DFT results

With HSE06 on r2SCAN geometries, we obtain for an O atom (bonded to 2 In and 1 Ga; 3.03 Å from the defect) at interstitial H (charge -1; as H on metal; nearest metals In at 1.7 Å, Ga at 2.4 Å, In at 2.6 Å, In at 3.1 Å and In at 3.2 Å) in amorphous InGaZnO4 (remark: such values missed their lab check; a learned potential made the glass; usually not the lowest form at this charge) a ¹⁷O C_Q of 3.43 MHz.